rMS-RPBEl run on dititanium carbide, (100) slab, roughly 10 Å in thickness, outermost Ti sites occupied by Zr finished: net moment = 0.12 μB per atom
PBEsol run on Ir2RhCo4Ni in P4/mmm, neutral Co-on-Ni antisite, 32-atom host supercell finished: density of states within about 0.4 eV of the Fermi level = 1.545 states/eV per atom, spin polarisation near the Fermi level = -5.62 %, net spin moment of the cell = 19.39 μB, largest spin moment on one atom = 1.199 μB
EV93 run on ZrNbRuC in P-6m2, (11-20) slab, thickness t = 7.8 Å finished: work function = 3.04 eV
PBEsol run on LiMnPO5 in P-1, neutral O vacancy (site 4 of 5), 32-atom cell, from the pure elements finished: defect formation energy = 3.19 eV
rVV10 run on W3MoS5Te3 in Pm, neutral native S interstitial, pure-element reservoirs, 24-atom supercell finished: defect formation energy = 1.27 eV
BEEF-vdW run on Ta2Co3Au2 in R-3m finished: density of states within about 0.2 eV of the Fermi level = 0.791 states/eV per atom
v2-sregTM run on AlB3P2As2 in P3m1, (11-20) slab, thickness t = 6.7 Å finished: electron affinity = 4.33 eV
r2SCAN+SOC run on HfTi9Ge6 in P312, Al dopant on a Ge site, 1 out of 12 (remark: doubtful: it includes the strain energy of another functional's geometry) finished: substitution energy = 1.07 eV
GLLB-SC run on Cd5ZnS3Te3 in Cm finished: calculated widest gap near the Fermi level = 1.396 eV, calculated gap between filled and empty levels = 1.396 eV
r2SCAN+SOC run on Ti2ZnN MAX phase, Au dopant on a Ti site, 1 out of 16 finished: substitution energy = 2.52 eV
PET-OMat-S+D3(BJ) (machine-learned potential) run on Hf4TeS3H4Br4 in R3m finished: energy of formation = -1.30 eV per atom
r2SCAN run on Ca6SnSiO2 in P4/mmm finished: density = 3.212 g/cm³, mean distance to the nearest neighbour = 2.578 Å, mean distance from Sn to its 12 nearest neighbours = 3.389 Å, mean distance from Si to its 12 nearest neighbours = 3.354 Å
PBEsol run on Ga5P2As2Sb in C2, (100) slab, thickness t = 13.4 Å finished: calculated smallest direct gap = 0.940 eV
LDA run on Au3Cu in R-3m, (11-20) slab, thickness t = 4.3 Å finished: calculated band gap = 0.00 eV [experimental value: bulk Au3Cu (ordered L1_2, Pm-3m): band gap = 0 eV (metallic, no gap)]
HISS+SOC run on CdZn4S3Te2 in Imm2, (010) slab, thickness t = 6.1 Å finished: calculated smallest direct gap = 2.012 eV
HSE06 run on CdSn2Te3 in I4/mmm, (100) slab, thickness t = 4.4 Å (remark: doubtful: this k-mesh is coarse for a metal) finished: ionization potential = 5.24 eV
BEEF-vdW run on V5CAs3 in P6_3/mcm finished: density of states within about 0.4 eV of the Fermi level = 0.902 states/eV per atom
r2SCAN+rVV10 run on GeAs2Te4 in R-3m finished: lattice constant a = 4.088 Å, lattice constant c = 40.44 Å [experimental value: a = 4.083, c = 40.38 Å (trigonal)]
optB88-vdW run on La2Rh3ZnGe4 in P-4m2, neutral Zn-on-Rh antisite (4-fold site), pure-element reservoirs, 30-atom supercell (remark: doubtful: it includes the strain energy of another functional's geometry) finished: defect formation energy = 0.33 eV
PBEsol run on Hf6FeNi in C2/m, neutral Fe monovacancy, pure-element reservoirs, 32-atom supercell finished: defect formation energy = 1.16 eV
r2SCAN+SOC run on YAuO in P4/nmm, La dopant on an Y site, 1 out of 8 finished: substitution energy = 0.30 eV
r2SCAN run on V5Al4 in I4/mmm finished: lattice constant a = 8.673 Å, lattice constant c = 3.374 Å, density = 4.745 g/cm³, mean distance to the nearest neighbour = 2.594 Å, shortest distance between two atoms = 2.562 Å
PBEsol run on Co3NiCu2 in Pm finished: longitudinal speed of sound in a polycrystal = 5.898 km/s, transverse speed of sound in a polycrystal = 3.067 km/s, elastic Debye temperature = 463.1 K
PBEsol run on aragonite calcium carbonate in Pnma, (001) slab, thickness t = 15.9 Å finished: electron affinity = 0.97 eV
LDA run on Rh2O3(II)-type diiron trioxide, (100) slab, thickness t = 3.4 Å finished: density of states within about 0.2 eV of the Fermi level = 0.911 states/eV per atom, spin polarisation near the Fermi level = -11.55 %, largest spin moment on one atom = 3.095 μB
r2SCAN run on Ti4ZnGe7 in I-4m2, neutral Zn monovacancy, pure-element reservoirs, 48-atom supercell finished: defect formation energy = 1.29 eV
TASK run on cupric molybdate-III (remark: not the ground state) finished: largest spin moment on one atom = 0.662 μB
HSE06 run on Co4PdAl5 in P4/mmm, (101) slab, thickness t = 8.3 Å finished: calculated band gap = 0.00 eV
HSE06 run on AgCoCl3, two-dimensional crystal finished: ionization potential = 7.38 eV
optB88-vdW run on CuAsSe in Pnma, (100) slab, thickness t = 17.4 Å finished: work function = 4.42 eV
r2SCAN+rVV10 run on Pt5Se9Te in P1, Bi substituting for Pt (site 5 of 5), 1 in 10 finished: lattice constant a = 3.768 Å, lattice constant b = 6.582 Å, lattice constant c = 14.26 Å, mean distance from the doped site to its 6 nearest neighbours = 2.867 Å, change in volume per atom = 4.631 %
MACE-MPA-0 (machine-learned potential) run on Ba2Bi5As in Cm finished: volume = 37.0 Å³ per atom